Simulation summary

Crystal & Symmetry & Theory & ρ$_{calc}$ [g/cm3] & Average nearest-neighbor distance [Å] & Unit-cell parameter a [Å] & b [Å] & Cell parameter along the c axis [Å] & Mean Hf-site bond distance (CN = 6) [Å] \\
\hline
ordered Sr$_{0.5}$Ca$_{0.5}$HfO$_3$ & Pmc2$_1$ & r2SCAN & 7.312 & 2.147 & 8.074 & 5.661 & 5.770 & 2.084 \\